Nb4C3N (space group Pm-3m, no. 221) | r2SCAN (remark: doubtful: the cell and its end members may not have kept one structure) | mixing enthalpy with respect to Fm-3m NbC and Fm-3m NbN -18.58 meV/atom
Nb2CN (space group P4/mmm, no. 123) | AM05 (remark: doubtful: it includes the strain energy of another functional's geometry) | mixing enthalpy with respect to Fm-3m NbC and Fm-3m NbN -7.187 meV/atom
Nb4CN3 (space group Pm-3m, no. 221) | PBE (remark: doubtful: the cell and its end members may not have kept one structure) | mixing enthalpy with respect to Fm-3m NbC and Fm-3m NbN -1.619 meV/atom